[rev-vdW-DF2] BP (boron monophosphide) (P63/mmc, #194), 2D sheet, 5 ML: ionization potential = 5.34 eV
[LDA+U] CrO3 (chromium(VI) oxide) (Ama2, #40), O-site N (NO) (site 2 of 3), x_N = 4.17%: net spin moment of the cell = 1 μB, largest spin moment on one atom = 0.778 μB
[PBE] CoPtSi2 (P21), (001) surface, 14.4 Å film: density of states within about 0.2 eV of the Fermi level = 0.358 states/eV per atom
[PBEsol] Ta3As2P (Imm2, #44): volume = 16.6 Å³ per atom
[LDA] C49 TiSi2 (Cmcm), (001) surface, 7.2 Å film: work function = 4.62 eV [lab value: TiSi2 (Fddd): work function = 3.95 eV]
[PBE] SrAlInS4 (Ama2): mean distance from Al to its 4 nearest neighbours = 2.288 Å
[PBEsol] FeMo2 (P-3m1), (11-20) surface, 8.7 Å film: work function = 4.76 eV
[PBE] AlN (aluminium nitride), 2D sheet: electron affinity = 2.42 eV